| compound | space group | system | method | ΔE_f [eV/atom] | lab value |
|---|---|---|---|---|---|
| InSnF3 | Cm | - | r2SCAN+rVV10 | -2.18 | - |
| Cr11Si24W | F222 | - | r2SCANh | -0.14 | - |
| Cs4Sm4Si4OS15 | P1 | no spin | r2SCAN+rVV10 | -1.79 | - |
| Al2C2NbTi3 | P3m1 | - | PBEsol | -0.72 | - |
| Rh3Sm | P63/mmc | - | r²SCAN | -0.58 | - |
| CoNi2 | Immm | - | r²SCAN | -0.01 | - |
| HPt8 | F-43m | spin polarization neglected | r²SCAN | 0.07 | - |
| Ru5Si3Zr2 | Cmc21 | - | r²SCAN | -0.74 | - |
| Zr3As | P42/n | - | r2SCAN+rVV10 | -0.85 | - |
| brownmillerite C4AF | - | - | r2SCAN+U | -2.92 | formation enthalpy -5080 kJ/mol for Ca4Al2Fe2O10 (298 K) |
| Li11Sr | I41/amd | - | r²SCAN | 0.01 | - |
| Fe5Ti | F-43m | - | r²SCAN | -0.10 | - |